DFT results

surface step C2H5* + O* → CH3CH* + OH* on the (10-11) face of ruthenium; harmonic transition-state theory on r2SCAN+rVV10//rev-vdW-DF2 (remark: the same calculation in rev-vdW-DF2 missed its lab check on barriers); log10 of the forward rate constant in s⁻¹ (200 °C, per site at unit coverages) 0.8; log10 of the forward rate constant in s⁻¹ (300 °C, per site at unit coverages) 3.0; log10 of the forward rate constant in s⁻¹ (400 °C, per site at unit coverages) 4.5; log10 of the backward rate constant in s⁻¹ (300 °C, per site at unit coverages) 2.8
AlH(N(CH3)3)* dissociation to Al(N(CH3)3)* and H* on the Mo(110) surface; harmonic transition-state theory on optB88-vdW//rev-vdW-DF2 (remark: the same calculation in rev-vdW-DF2 missed its lab check on barriers); log10 of the forward rate constant in s⁻¹ (200 °C) 12.7; log10 of the forward rate constant in s⁻¹ (300 °C) 12.8; log10 of the forward rate constant in s⁻¹ (400 °C) 12.8; log10 of the backward rate constant in s⁻¹ (300 °C, per site at unit coverages) 11.3
the reaction Me-amd* → CH3NC(CH3)NCH2* + H* on Rh(111), Me-amd: N,N'-dimethylacetamidinate; harmonic transition-state theory on RPBE//rev-vdW-DF2; log10 of the forward rate constant in s⁻¹ (200 °C) 6.8; log10 of the forward rate constant in s⁻¹ (300 °C) 7.9; log10 of the forward rate constant in s⁻¹ (400 °C) 8.7; log10 of the backward rate constant in s⁻¹ (300 °C, per site at unit coverages) 6.1